Calculated properties

Task: estimate the r2SCAN+rVV10 result for the reaction Zr(acac)3* + F* + Sn(acac)2(g) → Zr(acac)4* + SnF(acac)(g) at a top Zr atom (originally bonded to 6 F) on ZrF$_4$ (β polymorph), (100) surface (in-plane supercell area: 1.54 nm2) (remark: not checked against measurements; a state may be metastable; crowded by its periodic images).
Answer: reaction energy of the ligand's uptake 0.57 eV

Task: estimate the PBE0-D3(BJ)//ωB97X-D3(BJ) result for the gas-phase dissociative electron attachment e⁻ + MoO2Cl2(OMe2) → MoO2Cl2⁻ + Me2O (remark: not checked against measurements).
Answer: thermochemical threshold energy at 0 K -2.18 eV

Task: estimate the ωB97M-V//r2SCAN+rVV10 result for the reaction Ga(OCH3)3* → Ga vacancy + Ga(OCH3)3(g) at a top Ga atom (originally bonded to 3 F and 2 O) on fluorinated β-Ga2O3(010), with 11.6 F per nm² (1.37 nm² cell) (remark: not checked against measurements; a state may be metastable; the surface is metastable, as it has a lower form).
Answer: desorption energy of the etch product 5.97 eV

Q: What does binary-encounter-Bethe (BEB) theory on Hartree-Fock orbitals with an ωB97M-V threshold give for gaseous Ga(NCO)3 (name: tris(isocyanato)gallium) (remark: not checked against measurements)?
A: The electron-impact ionization rate coefficient (Maxwellian electrons, kT = 2 eV) is 1.2e-16 m³/s, the electron-impact ionization rate coefficient (Maxwellian electrons, kT = 3 eV) is 1.3e-15 m³/s, the electron-impact ionization rate coefficient (Maxwellian electrons, kT = 5 eV) is 1.1e-14 m³/s and the electron-impact ionization rate coefficient (Maxwellian electrons, kT = 10 eV) is 7e-14 m³/s.

Q: What does HSE06 on r2SCAN geometries give for a Ga atom (bonded to 6 O; 3.82 Å from the defect) at an O vacancy holding one H (charge +1; as H on metal; the missing O was bonded to 2 In and 1 Ga; nearest metals Ga at 1.9 Å, In at 2.2 Å, In at 2.4 Å, Ga at 3.0 Å and Ga at 3.4 Å) in amorphous indium gallium oxide with an atomic In:Ga ratio of 1:2 (remark: such values missed their lab check; a learned potential made the glass)?
A: The quadrupole coupling C_Q of ⁷¹Ga is -22.3 MHz.

Q: What does PBEsol on HSE06 geometries give for Ga on N's site in wurtzite GaN (space group P63mc) (charge +3, spin 1/2, about Cs symmetry, nucleus: Ga with 3 N at 1.85 to 1.99 Å and 1 Ga at 2.39 Å, 2.39 Å from the atom with the most spin, mean of 2 alike) (remark: this charge is never the stable one; the isotropic part lacks core polarization)?
A: The isotropic ⁶⁹Ga hyperfine coupling a is 56.9 MHz and the axial ⁶⁹Ga hyperfine coupling b (A∥ = a + 2b) is 17.3 MHz.

Q: What does transition-state theory on ωB97M(2)//ωB97M-V give for the gas-phase reaction SeMe2 + NH3 → SeMe(NH2) + CH4 (remark: not checked against measurements; the program warned about an electronic state; the barrier from the reactants' complex may be much higher)?
A: The log10 of the rate per molecule in s⁻¹ under 100 Pa of the co-reactant (200 °C) is -38.2, the log10 of the rate per molecule in s⁻¹ under 100 Pa of the co-reactant (300 °C) is -30.9 and the log10 of the rate per molecule in s⁻¹ under 100 Pa of the co-reactant (400 °C) is -25.8.

Q: What does optB88-vdW//rev-vdW-DF2 give for CH$_3$N(a) → CH$_3$(a) + N(a) on the Mo(111) facet (remark: not checked against measurements)?
A: The reaction energy (each species adsorbed separately) is -0.63 eV.